DFT results

Ge3Si3N8 (C2), +1.2% biaxial strain in the (010) plane by HSE06@PBE => theoretical direct gap E_g,dir 4.193 eV
ordered MgSn0.5Si0.5O3 (R3), uniaxially strained by +2.4% along [0001] by PBE+D3(BJ) => theoretical direct gap E_g,dir 3.614 eV